First-principles data

La2Au7Al3 (P2/m), neutral Au vacancy (site 5 of 5), 24-atom cell, from the pure elements | SevenNet-l3i5 (machine-learned potential) | E$_{f}$ 0.9 eV
Ca2Pt2Sn (Immm), (100) surface, 4.4 Å film | DFT-r2SCAN | vacuum work function 3.3 eV